Zn3AlSb3 in P3
functional: r2SCAN+rVV10
formation energy: -0.1 eV per atom

OsTm3 in Pnma
functional: r2SCAN+rVV10
volume: 25 Å³ per atom